compound  system  functional  remark  result
zinc blende AlN with Zn on 12.5% of the cation sites and Zr on 12.5% of the cation sites  stress-free, one quasi-random Al36Zn6Zr6N48 cell  PBEsol  not checked against measurements  total energy difference with respect to the wurtzite phase 28.1 meV per formula unit
C segregant at the Ti-terminated Cu(111)/TiN(111) coincidence interface  substituting on the most open Cu site, one solute atom per 0.66 nm², matched at 4:3 surface cells, rotated by 30°, TiN strained by -2.4% and -2.4%  r2SCAN  not checked against measurements; an idealized interface, with no sites tried inside the TiN; the solute relaxes over 1 Å off that site  E_seg vs. interstitial solute in bulk Cu (E_seg < 0: segregation favored) -0.88 eV